DFT results

- rhombohedral CuPd6Sr2 (R-3m): r²SCAN theoretical density 8.60 g cm⁻³, cohesive energy (E_coh) 3.97 eV/atom, electronic DOS g(EF) 0.69 per eV per atom
- Mn2SiTe4 (P-4m2): r2SCAN+rVV10 theoretical density 5.20 g cm⁻³, energy above the convex hull of competing phases 74 meV atom⁻¹, cohesive energy (E_coh) 3.41 eV/atom
- triclinic NbSiO4 (P1): r²SCAN theoretical density 3.77 g cm⁻³, energy above the convex hull of competing phases 40 meV atom⁻¹, cohesive energy (E_coh) 6.61 eV/atom, electronic DOS g(EF) 0.08 per eV per atom
- monoclinic Bi3GdO6 (Cm): r2SCAN+rVV10 theoretical density 8.66 g cm⁻³, energy above the convex hull of competing phases 16 meV atom⁻¹, cohesive energy (E_coh) 4.86 eV/atom
- monoclinic Ni3Co3Mo (P21/m): r²SCAN theoretical density 9.46 g cm⁻³, energy above the convex hull of competing phases 25 meV atom⁻¹, cohesive energy (E_coh) 4.83 eV/atom
- triclinic WAu2SiTe5 (P-1): r2SCAN+rVV10 theoretical density 7.97 g cm⁻³, energy above the convex hull of competing phases 113 meV atom⁻¹, cohesive energy (E_coh) 3.72 eV/atom, electronic DOS g(EF) 0.04 per eV per atom
- pyroxmangite (MnSiO3): r2SCAN+U theoretical density 3.75 g cm⁻³, energy above the convex hull of competing phases -5 meV atom⁻¹ [observed: MnSiO3 (rhodonite, P-1): density 3.726 g/cm³]
- triclinic HfGaAuO3 (P-1): r²SCAN theoretical density 9.94 g cm⁻³, energy above the convex hull of competing phases 71 meV atom⁻¹, cohesive energy (E_coh) 5.96 eV/atom, electronic DOS g(EF) 0.07 per eV per atom
- cubic SnRuNb (F-43m): r²SCAN theoretical density 8.76 g cm⁻³, cohesive energy (E_coh) 5.52 eV/atom, electronic DOS g(EF) 1.518 per eV per atom
- Ru2FeAl (P4/mmm): r²SCAN theoretical density 9.01 g cm⁻³, energy above the convex hull of competing phases 37 meV atom⁻¹, cohesive energy (E_coh) 5.56 eV/atom, electronic DOS g(EF) 0.75 per eV per atom
- hexagonal Zn3O2S (P61): r2SCAN+rVV10 theoretical density 5.20 g cm⁻³, energy above the convex hull of competing phases 71 meV atom⁻¹, cohesive energy (E_coh) 3.67 eV/atom
- cubic ReTa (Pm-3m): r²SCAN theoretical density 18.84 g cm⁻³, cohesive energy (E_coh) 8.26 eV/atom, electronic DOS g(EF) 0.207 per eV per atom
- Ta2Se (P4/nmm), no spin: r2SCAN+rVV10 theoretical density 12.94 g cm⁻³, cohesive energy (E_coh) 7.00 eV/atom, electronic DOS g(EF) 0.621 per eV per atom
- monoclinic IrPtBr7 (C2/c): r2SCAN+rVV10 theoretical density 6.42 g cm⁻³, energy above the convex hull of competing phases 10 meV atom⁻¹, cohesive energy (E_coh) 3.01 eV/atom
- triclinic Li3WO5H (P-1): r²SCAN theoretical density 5.03 g cm⁻³, energy above the convex hull of competing phases 9 meV atom⁻¹, cohesive energy (E_coh) 5.12 eV/atom
- orthorhombic Fe4Ca2Si3As (Amm2): r²SCAN theoretical density 4.72 g cm⁻³, energy above the convex hull of competing phases 148 meV atom⁻¹, cohesive energy (E_coh) 4.39 eV/atom, electronic DOS g(EF) 0.30 per eV per atom
- hexagonal Ni2Mn3Y (P6/mmm): r²SCAN theoretical density 6.57 g cm⁻³, energy above the convex hull of competing phases 11 meV atom⁻¹, cohesive energy (E_coh) 4.09 eV/atom, electronic DOS g(EF) 0.54 per eV per atom
- monoclinic NbCrYO6 (P2/c): r2SCAN+U theoretical density 5.29 g cm⁻³, energy above the convex hull of competing phases 49 meV atom⁻¹
- monoclinic MgSmBa2N3 (C2/m): r2SCAN+rVV10 theoretical density 5.56 g cm⁻³, energy above the convex hull of competing phases 72 meV atom⁻¹
- orthorhombic Mn4MgGe3 (Amm2): r²SCAN theoretical density 5.64 g cm⁻³, energy above the convex hull of competing phases 49 meV atom⁻¹, cohesive energy (E_coh) 3.46 eV/atom, electronic DOS g(EF) 0.30 per eV per atom
- monoclinic Sc2ZnGeO6 (P21/m): r2SCAN+U theoretical density 5.15 g cm⁻³
- rhombohedral TiSi2N4 (R-3m): r²SCAN theoretical density 3.63 g cm⁻³, energy above the convex hull of competing phases 127 meV atom⁻¹, cohesive energy (E_coh) 6.04 eV/atom
- Ni3PdSb3 (R-3m): r²SCAN theoretical density 9.01 g cm⁻³, energy above the convex hull of competing phases 21 meV atom⁻¹, cohesive energy (E_coh) 3.93 eV/atom, electronic DOS g(EF) 0.52 per eV per atom
- SrRuO4 (P21/c): r²SCAN theoretical density 4.95 g cm⁻³, cohesive energy (E_coh) 5.05 eV/atom